{"formula": "Au/2H-WSe₂ (adatom on a free-standing monolayer, εxx = εyy = +2%)", "xc": "DFT-HSE06", "remark": "not checked against measurements", "binding energy of the free neutral atom to the sheet (positive if bound) [eV]": 0.42}
{"formula": "diamond-cubic germanium", "sg": "Fd3̄m", "case": "substitutional Li impurity, q = -3, off-site relaxation to a geometry resembling Li_i + neighboring vacancy", "xc": "PBEsol (partly with r2SCAN force constants) + T-matrix", "remark": "not checked against measurements; rough, as its electronic state depends on the k-points; the host's gap nearly or wholly closes in this functional; rough, as a distortion around the defect is nearly unstable; the force constants are rough; sensitive to a small gap between the defect's levels", "lowest resonant phonon-scattering frequency (sharp or broad, from the scattering phase shifts) [THz]": 1.3}
{"formula": "amorphous Ga-Zn oxide (Ga:Zn = 1:2)", "case": "O atom (neighbours Ga at 1.83 Å (which has 4 O), Zn at 1.95 Å (4 O), Zn at 1.96 Å (4 O), Zn at 2.38 Å (4 O); 2.55 Å from the defect) at interstitial H (charge -1; as H on metal; nearest metals Zn at 1.7 Å, Zn at 1.8 Å, Zn at 1.9 Å, Zn at 2.6 Å and Zn at 3.3 Å)", "xc": "HSE06 ΔSCF on r2SCAN geometries", "remark": "not checked against measurements; a learned potential made the glass; usually not the lowest form at this charge; without the cell's charged background, about 0.2 eV higher per unit of positive charge", "core-level O 1s binding-energy shift (relative to its element's mean in the defect-free film) [eV]": 0.25}
{"formula": "hexagonal osmium", "sg": "P6₃/mmc", "case": "vacancy-assisted Pt migration, on the Os sublattice, in a pair with one Os vacancy", "xc": "DFT-r2SCAN", "Bader charge of Pt (at the transition state) [e]": -0.47, "magnetic moment of Pt (at the transition state) [μB]": 0, "relaxation volume (at the transition state) [Å³]": 0.2, "shortest Pt-Os distance (at the transition state) [Å]": 2.69}
{"formula": "gaseous MgH(NEt2)", "case": "name: (diethylamido)hydridomagnesium", "xc": "binary-encounter-Bethe (BEB) theory on Hartree-Fock orbitals with an ωB97M-V threshold", "remark": "this method missed its lab check", "peak total electron-impact ionization cross section [Å²]": 16.5}
{"formula": "gas-phase dissociative ionization e⁻ + Zr(NMe2)2 → Zr(NMe2)⁺ (rearranged) + NMe2 + 2 e⁻", "xc": "CCSD(T)//ωB97X-D3(BJ)", "remark": "not checked against measurements; a ground state's spin is unsure", "thermochemical threshold energy at 0 K [eV]": 9.71}
{"formula": "hydrogenated amorphous Si network (H₁₂Si₁₀₈) in which 10% of the atoms are H", "case": "reaction Si-H + H2S → Si-SH + H2 of one molecule with one Si-H bond, representative 1.49 Å Si–H bond, attacked Si with 1 H + 3 Si neighbours, leaving H with 1 Si", "xc": "PBE0-D3(BJ) on r2SCAN+rVV10 geometries", "remark": "a learned potential made the glass", "calculated gap of the cell at Γ (before the molecule comes) [eV]": 2.33, "calculated gap of the cell at Γ (with the molecule beside it, before it reacts) [eV]": 2.22, "calculated gap of the cell at Γ (at the transition state) [eV]": 2.06, "calculated gap of the cell at Γ (in the product) [eV]": 2.31}
{"formula": "SiH₄ adsorbed on the Ir(211) surface with 1.6 preadsorbed acetylacetonate ligands per nm²", "case": "1.82 nm² cell, acac: acetylacetonate", "xc": "r2SCAN+rVV10//rev-vdW-DF2", "remark": "the same calculation in rev-vdW-DF2 missed its lab check on clean surfaces; the layer rearranges into a lower form than its reference; it may split as it lands; the search may have missed a lower arrangement of the layer", "adsorption energy (negative if bound) [eV]": -0.25}